[DLPNO-CCSD(T)/CBS//B3LYP-D4 plus ωB97M-V/SMD solvation] the aqueous cleavage of the B-O bond of B(OH)2-OSi(OH)3 (a cluster model of borosilicate glass) by OH⁻, 2 further explicit waters, etchant at 1 mol/L, associative path (remark: this method missed its lab check; in ωB97M-V/SMD it lies below a neighboring minimum, so is no barrier from that side): ΔG(separated reactants → TS2) at 25 °C with 2 H transfers in TS2 = 10.2 kJ mol⁻¹
[PBE0-D3(BJ)/SMD//B3LYP-D4] aqueous cleavage of the Si-Si bond of Si(OH)-Si at a corner of a ten-atom cage cut from silicon and capped with H, as on a (111) face (a cluster model of silicon) by F⁻ with NH4⁺, 3 further explicit waters, etchant at 1 mol/L, its parts already together, associative path (remark: this method missed its lab check; no saddle was found, so a constrained structure stands in for it): G(TS2) − G(separated reactants) for the Si–Si bond-breaking step at 25 °C = 66.8 kJ mol⁻¹